Simulation summary

Pmc21 MgZnO2 doped with 1.3×10^21 cm^-3 Hf on Mg sites (6.25% substitution), ordered alloy, periodic array of neutral dopants, at the undoped r2SCAN lattice, no spin-orbit coupling by LAK on r2SCAN geometries (remark: not checked against measurements) -> center of gravity of the hafnium d level in the conduction band referenced to the valence band maximum 6.03 eV, E_min − E_VBM for the Hf d level in the conduction band 5.68 eV, top of the Hf-derived d level resonant in the conduction band, referenced to E_v 7.34 eV, degree of filling of the Hf d-derived band lying in the conduction band 0.0 %, Hf contribution to the Hf d-derived level in the conduction band 52 %
Zn2SnO4 (P4122) with Hf on 6.25% of the Zn sites (1.5×10²¹ cm⁻³), periodic array of neutral dopants, site beside 6 O, at the undoped r2SCAN lattice, site symmetry 2, no spin-orbit coupling by r²SCAN (remark: not checked against measurements; another form is close in energy, and other methods may prefer it) -> center of gravity of the hafnium d level in the conduction band referenced to the valence band maximum 5.45 eV, E_min − E_VBM for the Hf d level in the conduction band 4.64 eV, top of the Hf-derived d level resonant in the conduction band, referenced to E_v 6.11 eV, degree of filling of the Hf d-derived band lying in the conduction band 0.0 %, Hf contribution to the Hf d-derived level in the conduction band 38 %